First-principles data

Q: What does PBEsol give for AlIn2GaTe3Se in Immm (remark: doubtful: the cell and its end members may not have kept one structure)?
A: The mixing energy relative to In$_3$GaTe$_3$Se and Al$_3$GaTe$_3$Se in the Immm structure is 21.23 meV/atom.